First-principles data

We ran DFT-PBEsol on W3Mo2 in Fmmm (-3% biaxial strain in the (001) plane) and found that its d_max from Mo to its first coordination shell is 2.744 Å and its lattice strain Δd/d_0 of the (001) planes is 2.649 %.